WC-type RuB / optPBE-vdW / formation energy per atom: -0.30 eV atom⁻¹
monoclinic La4SnPTe2 (P2/m) / SOGGA / electronic density of states near the Fermi level (within about 0.4 eV): 0.378 states/eV per atom
monoclinic WMo10 (C2/m), (100) slab, thickness t = 4.8 Å / EAM (force field) / surface formation energy: 2.34 J/m²
tetragonal MgPt2Al (P4/mmm) / DFT (PBEsol) (remark: without LO-TO splitting) / ω_max(Γ): 356 cm-1
NiHfAs2, (001) film, slab thickness of about 13 Å, indexed in the ordered cell, As atoms nearest the surface replaced with Sb / DFT (PBEsol) / electronic density of states near the Fermi level (within about 0.2 eV): 0.439 states/eV per atom
monoclinic InGa3Al2As6 (Pm), neutral vacancy on the arsenic sublattice (VAs) (site 2 of 6), 48-site supercell, all Δμ = 0 relative to the elemental phases / PET-OMAD-S (machine-learned potential) / defect formation enthalpy ΔHf: 3.40 eV
rhombohedral K2Rb2CdP2 (R3m) / DFT (r2SCAN) / hole effective mass (harmonic mean over directions): 2.613 mₑ / shear modulus (VRH average): 7.52 GPa / Young's modulus (Voigt–Reuss–Hill average): 19.60 GPa / energy relative to the composition-weighted average of Rb4CdP2 and K4CdP2 in their R-3m forms: 6.848 meV atom⁻¹ / Voigt-Reuss-Hill Poisson ratio ν_VRH: 0.304 / longitudinal sound velocity vl (polycrystalline): 3.194 km/s
MnHfF6 (Fm-3m) / DFT (r2SCAN) / largest atomic spin magnetic moment: 4.449 μB
tetragonal Fe4Pd4Ni (I4/mmm), (001) slab, thickness t = 7.2 Å / HISS (remark: doubtful: it includes the strain energy of another functional's geometry) / surface formation energy: 1.45 J/m²
orthorhombic Hf3VN (Cmcm) / DFT (PBEsol) / electronic density of states near the Fermi level (within about 0.4 eV): 1.026 states/eV per atom / shear modulus (VRH average): 67.17 GPa / Young's modulus (Voigt–Reuss–Hill average): 177.0 GPa / max. Γ phonon freq. (computed cell): 553.1 cm-1 / Voigt-Reuss-Hill Poisson ratio ν_VRH: 0.318 / longitudinal sound velocity vl (polycrystalline): 4.501 km/s
HfZrBiSb, (11-20) film, approximately 10 Å thick, with Pb on the outermost Bi sites / DFT (PBEsol) / electronic density of states near the Fermi level (within about 0.2 eV): 0.716 states/eV per atom
tetragonal Y3NbRu4 (P4/mmm), neutral vacancy on the ruthenium sublattice (VRu) (9-fold site), 32-site supercell, all Δμ = 0 relative to the elemental phases / r²SCAN+SOC (remark: doubtful: it includes the strain energy of another functional's geometry) / defect formation enthalpy ΔHf: 1.85 eV
orthorhombic K4Ag2SbBi (Amm2) / HSEsol / calculated band gap Eg: 1.61 eV
tetragonal BaRuIrGe2 (I-4m2), neutral vacancy on the germanium sublattice (VGe), 25-atom host supercell / hybrid DFT (HSE06) / electronic density of states near the Fermi level (within about 0.4 eV): 0.332 states/eV per atom
rhombohedral MgAu4Zn2Al (R-3m) / hybrid DFT (HSE06) / calculated band gap Eg: 0.00 eV
rhombohedral K2B2ZrO6 (R-3m), cesium substituting for potassium (CsK), 1/8 substitution / DFT (r2SCAN) / substitution energy: 0.59 eV